Q: What does SOGGA give for HfZr5FeNi in Fmm2?
A: The theoretical band gap is 0.00 eV.

Q: What does DFT-LDA give for palmierite-type Nb2Ba3O8?
A: The theoretical band gap is 4.46 eV.

Q: What does HISS give for the (001) surface of IrBi2 in C2/m (11.4 Å film)?
A: The theoretical band gap is 0.00 eV.
Experiment gives bulk IrBi2 (monoclinic, P21/c) a band gap of 0 eV (a metal, no gap).

Q: What does r2SCAN meta-GGA give for AuScY2(100) in Imm2 (7.1 Å film)?
A: The theoretical band gap is 0.00 eV.

Q: What does HISS give for Cu2Ac2O5(110) in C2/m (7.8 Å film)?
A: The theoretical band gap is 2.32 eV.

Task: estimate the HSE06 hybrid DFT result for a film, in (010) orientation, of IrY2Ge (about 8 Å thick (on the ordered crystal's own axes), with Rh for the outermost Ir).
Answer: theoretical band gap 0.00 eV

Q: What does DFT-LDA give for Al2S2Se in C2/m?
A: The theoretical band gap is 1.96 eV.

Task: estimate the HSE06 hybrid DFT result for SnPb3Se4(100) in I4/mmm (6.1 Å film).
Answer: theoretical band gap 1.66 eV